Compound  Space group  Case  Functional  Remark  Result
AlIn7P7As  No. 6  neutral phosphorus vacancy (site 6 of 7), 32-atom cell, from the pure elements  HSE06 hybrid DFT  doubtful: it includes the strain energy of another functional's geometry  E_form 2.9 eV
MnSc2Mg  No. 123  neutral carbon in an interstitial position, 32-atom cell  HSE06 hybrid DFT  -  near-Fermi-level density of states (DOS, window half-width ≈ 0.4 eV) 0.552 states/eV per atom; spin polarization near EF -15.18 %; total spin magnetic moment of the cell 23.84 μB; maximum spin magnetic moment on a single atom 3.841 μB
Sr2CaAl9  R-3m  neutral Al vacancy (site 3 of 3), 48-atom cell  TPSS  -  near-Fermi-level density of states (DOS, window half-width ≈ 0.4 eV) 0.414 states/eV per atom
Ba2CuF6  Cmce  neutral F vacancy (3-fold site), 36-atom cell, from the pure elements  DFT (PBEsol)  -  E_form 3.2 eV
Tl2CSe3  No. 15  -  PET-OMat-S (machine-learned potential)  doubtful: it relaxed to a cell whose proportions differ from the given one's by over 8%  elastic Debye temperature θD 78.28 K
Ta7Mo  R-3m  neutral Ta vacancy (next to 14 Ta), 32-atom cell, Mo-rich  r2SCAN meta-GGA  -  E_form 3.6 eV
Cu2Cr3TaS8  R-3m  Ni substituting for Cr, 1 in 6  PET-OMat-S (machine-learned potential)  not the ground state  substitutional energy 1.5 eV
L12 PdCo3  -  -  EAM (force field)  -  longitudinal wave velocity of the polycrystalline aggregate 5.134 km s⁻¹; polycrystalline shear wave velocity 2.474 km s⁻¹; elastic Debye temperature θD 358.9 K